Formula  Symmetry  Theory  Spin-spiral stabilization energy relative to the most stable collinear configuration [meV per magnetic atom]  Pitch length of the magnetic spiral [angstrom]  Deviation from collinearity of the nearest mutually rotated spins in the spin spiral [degrees]  Magnitude of the spin-spiral wave vector q [° per nm]
orthorhombic VOBr<sub>2</sub>  Immm  r2SCAN+rVV10  0.5  11  57  341